Simulation summary

a-In-Ga-O (In:Ga = 1:1) containing an H_i defect, structure 5, 180 atoms per cell
functional: r2SCAN
remark: a learned potential made the glass; not checked against measurements
average energy across every O site relative to the most stable form found, +1 charge state: 0.87 eV
σ_E over all O sites, q = +1: 0.40 eV

a-In-Zn-O (In:Zn = 5:1) containing an H_i defect, structure 2, 174 atoms per cell
functional: r2SCAN
remark: a learned potential made the glass; not checked against measurements
average energy across every O site relative to the most stable form found, +1 charge state: 0.76 eV
σ_E over all O sites, q = +1: 0.33 eV